| crystal | symmetry | case | method | remark | low-frequency dielectric constant | experiment |
|---|---|---|---|---|---|---|
| monoclinic CdO2Se2Zn3 | C2, #5 | - | DFT (r2SCAN) | doubtful | 11.8 | - |
| trigonal Cl6K2Ti | P-3m1, #164 | - | DFT (PBEsol) | - | 12.4 | - |
| tetragonal H6Mg2Sr | P4/mmm, #123 | under an applied pressure of 4 GPa | DFT (r2SCAN) | - | 8.6 | - |
| orthorhombic Pb4S5Sr | Immm, #71 | - | DFT (r2SCAN) | - | 151.1 | - |
| monoclinic KO2RbTl2 | Cm, #8 | -2.4% biaxial (010) strain at constant perpendicular cell length | DFT (r2SCAN) | - | 9.4 | - |
| Mg2Cd2SSe3 | P3m1 | +2% biaxial strain in the (11-20) plane, other dimensions held | DFT (PBEsol) | doubtful | 9.1 | - |
| cubic ordered Hg0.25Zn0.75Te | P-43m, #215 | - | DFT (PBEsol) | doubtful: two programs disagree under PBEsol | 14.1 | - |
| tetragonal In2LiNaTe4 | I-4, #82 | - | r2SCAN+D3(BJ) | - | 8.6 | - |
| triclinic BeHgMg2S3Te3Zn2 | P1, #1 | - | DFT (PBEsol) | doubtful | 11.1 | - |
| BaInSiH | P3m1 | - | DFT (PBEsol) | doubtful | 24.6 | - |
| half-Heusler IrSbZr | - | - | DFT (PBEsol) | - | 22.0 | - |
| orthorhombic AgCNS | Pnnm | - | DFT (r2SCAN) | - | 7.4 | - |
| SrLaAsS | R3m | +3.6% shear strain between [11-20] and [0001] | DFT (PBEsol) | doubtful | 23.6 | - |
| orthorhombic CuKS | Cmcm, #63 | - | r2SCAN+D3(BJ)-ATM | - | 5.6 | - |
| CaCd2Ga2N4 | Cm | on the lattice of CaMg2Ga2N4 | DFT (r2SCAN) | doubtful | 16.5 | - |
| tetragonal Ba2F6Mg | I4/mmm, #139 | - | DFT (PBEsol) | - | 16.3 | - |
| Lu2Si2O7 | Fd-3m | - | DFT (r2SCAN) | - | 17.2 | - |
| SrGeO2 | Pmmn | - | DFT (r2SCAN) | - | 7.0 | - |
| orthorhombic Mg2O4Zr | Pbam, #55 | - | DFT (r2SCAN) | - | 17.4 | - |
| SrCa3O4 | Pm-3m | +1% biaxial strain in the (001) plane | r2SCAN+D3(BJ)-ATM | - | 19.1 | - |
| tetragonal C4CdHgN4S4 | I-4, #82 | +3% [100] uniaxial strain | DFT (r2SCAN) | - | 6.9 | - |
| orthorhombic AgAlS2 | Pna2_1, #33 | under an applied pressure of 4 GPa | DFT (r2SCAN) | - | 7.3 | - |
| β-BeO | - | +3% [100] uniaxial strain | r2SCAN+D3(BJ) | - | 6.9 | unstrained BeO (P63mc): static permittivity = 6.8 (ceramic, at 1 MHz) |
| monoclinic HNaTe | P2_1/m, #11 | - | r2SCAN+D3(BJ) | - | 8.5 | - |
| PbLa2SnO6 | R3 | - | DFT (PBEsol) | - | 22.3 | - |
| triclinic ClCsHORb | P1, #1 | - | r2SCAN+D3(BJ) | - | 6.8 | - |
| Ba4SeS2Te | Pmmm | +1% uniaxial strain along [001] | DFT (PBEsol) | - | 18.8 | - |
| tetragonal AuRbSe2 | P4/mbm, #127 | - | DFT (r2SCAN) | - | 9.2 | - |
| orthorhombic Al3As2Ga2P3 | Imm2, #44 | - | DFT (r2SCAN) | - | 10.6 | - |
| MgS | F-43m | - | SOGGA11 | - | 6.7 | MgS (rock salt, Fm-3m): static permittivity = 11 |
| hexagonal BaCaOS | P6_3mc, #186 | - | DFT (PBEsol) | - | 10.0 | - |
| tetragonal HfO3Sr | I4/mcm, #140 | - | DFT (PBEsol) | doubtful: two programs disagree under PBEsol | 39.5 | HfO3Sr (Pnma): static permittivity = 31 (ceramic, at 1 MHz) |